With HSE06 on r2SCAN geometries, we obtain for an O atom (bonded to 2 In and 2 Zn at 1.92 to 2.17 Å) in low-density non-crystalline InGaZnO4 (mass density 5.24 g/cm³) (defect-free, quenched sample 6) (remark: such values missed their lab check; a learned potential made the glass) a C_Q(¹⁷O) of 3.47 MHz.